DFT results

Task: estimate the PBEsol result for orthorhombic RhPt2B (space group Pmmn).
Answer: density of states within about 0.4 eV of the Fermi level 0.702 states/eV per atom

Q: What does PBEsol give for neutral Ta_W in tetragonal TaWMoSi6 (space group I4mm) (supercell size: 36 atoms)?
A: The density of states within about 0.4 eV of the Fermi level is 0.220 states/eV per atom.

Q: What does r2SCAN give for neutral V_Cu in rhombohedral AgCu6 (space group R-3) (supercell size: 28 atoms)?
A: The density of states within about 0.4 eV of the Fermi level is 0.297 states/eV per atom.

Task: estimate the HSE06 result for trigonal V2Mo7 (space group P-3m1).
Answer: density of states within about 0.4 eV of the Fermi level 0.432 states/eV per atom

Q: What does PBEsol give for neutral Sn_Mg (5-fold site) in tetragonal SrMg2Sn2 (space group P4/nmm) (supercell size: 30 atoms)?
A: The density of states within about 0.4 eV of the Fermi level is 0.255 states/eV per atom.

Task: estimate the r2SCAN result for C_N in hexagonal Zr3GaN2 (space group P6_3/mmc) (on 1 of 12 sublattice sites).
Answer: density of states within about 0.4 eV of the Fermi level 0.419 states/eV per atom

Q: What does r2SCAN+rVV10 give for Mn_Ta in rhombohedral TaS2 (space group R-3m) (on 1 of 8 sublattice sites)?
A: The density of states within about 0.4 eV of the Fermi level is 0.420 states/eV per atom, the spin polarisation near the Fermi level is 10.42 % and the largest spin moment on one atom is 3.898 μB.

Q: What does HSE12s give for Si substituting for Al in In3Al2P5 (space group C2/m) (1 in 6) (remark: doubtful: the cells may differ in a second way, such as a distortion that only some of them made, so their differences needn't come from the stated change)?
A: The density of states within about 0.4 eV of the Fermi level is 0.179 states/eV per atom.

Task: estimate the r2SCAN result for In_Y in AlB2-type YB2 (space group P6/mmm) (on 1 of 8 sublattice sites).
Answer: density of states within about 0.4 eV of the Fermi level 0.289 states/eV per atom

Q: What does r2SCAN give for monoclinic MnFe3Ni2 (space group C2/m)?
A: The density of states within about 0.4 eV of the Fermi level is 0.782 states/eV per atom, the spin polarisation near the Fermi level is -50.67 % and the largest spin moment on one atom is 3.117 μB.

Task: estimate the LDA result for Bi_Ti (6-fold site) in hexagonal Ti4ZnN3 (space group P6_3/mmc) (with 12.5% bismuth).
Answer: density of states within about 0.4 eV of the Fermi level 0.444 states/eV per atom

Q: What does r2SCAN give for orthorhombic VCoNi (space group Imm2)?
A: The density of states within about 0.4 eV of the Fermi level is 1.179 states/eV per atom.